Crystal	Functional	Remark	Substitution energy (W taken from solid W, Ni returned to ferromagnetic solid Ni) [eV]
W in place of one Ni atom 4.2 Å below the Al/Ni-terminated NiAl(110) surface	RPBE on rescaled rev-vdW-DF2 geometries	the same calculation in rev-vdW-DF2 missed its lab check on pure metals	2.33